* Cs2InCl5 in I4mm: r2SCAN bulk modulus K 11 GPa
* Pt2SnGeSe2 in P2_1: PET-OMat-S (machine-learned potential) bulk modulus K 108 GPa